Calculated properties

| compound | space group | method | remark | result | experimental value |
|---|---|---|---|---|---|
| Cu3AuF8 | C2/m | r2SCAN+D3(BJ) | not the ground state | mass per unit volume 6.029 g cm⁻³; mean distance to the closest neighbouring atom 1.910 Å; a-axis length 11.06 Å; lattice constant b 5.310 Å; c lattice constant 5.825 Å; β (conventional cell) 119.7 deg | - |
| Cd2SnGeAs4 | I-4 | r2SCAN | - | mass per unit volume 5.545 g cm⁻³; mean distance to the closest neighbouring atom 2.521 Å; a-axis length 6.059 Å; c lattice constant 11.68 Å; average distance between Sn and its 4 nearest neighbours 2.623 Å; average distance between Ge and its 4 nearest neighbours 2.448 Å | - |
| NbWS4 | C2/m | r2SCAN+rVV10 | - | mass per unit volume 6.011 g cm⁻³; mean distance to the closest neighbouring atom 2.433 Å; a-axis length 13.21 Å; lattice constant b 3.288 Å; c lattice constant 5.706 Å; β (conventional cell) 115.5 deg | - |
| SiGe5 | P63mc | r2SCAN | - | mass per unit volume 4.858 g cm⁻³; mean distance to the closest neighbouring atom 2.428 Å; a-axis length 3.964 Å; c lattice constant 19.65 Å; mean bond length between the Si site and its 4 nearest neighbours 2.419 Å | - |
| Sn2OFI | Cmme | r2SCAN | - | mass per unit volume 5.926 g cm⁻³; mean distance to the closest neighbouring atom 2.540 Å; a-axis length 5.770 Å; lattice constant b 13.35 Å; c lattice constant 5.809 Å; average distance between I and its 6 nearest neighbours 3.521 Å | - |
| CdZnSi2Sb3P | P1 | HSE06 | - | mass per unit volume 4.949 g cm⁻³; mean distance to the closest neighbouring atom 2.446 Å; a-axis length 6.001 Å; lattice constant b 6.078 Å; c lattice constant 7.137 Å; average distance between P and its 4 nearest neighbours 2.390 Å | - |
| lead zirconate | Ima2 | HSE06 | - | mass per unit volume 7.489 g cm⁻³; mean distance to the closest neighbouring atom 2.125 Å; a-axis length 5.526 Å; lattice constant b 9.986 Å; c lattice constant 5.568 Å; mean bond length between the Zr site and its 6 nearest neighbours 2.106 Å | PbZrO3 (Pbam): density = 8.3 g/cm³ |
| ZrHfNi2Ge4 | P4mm | r2SCAN | - | mass per unit volume 8.808 g cm⁻³; mean distance to the closest neighbouring atom 2.557 Å; a-axis length 3.795 Å; c lattice constant 8.868 Å; mean bond length between the Hf site and its 12 nearest neighbours 2.868 Å | - |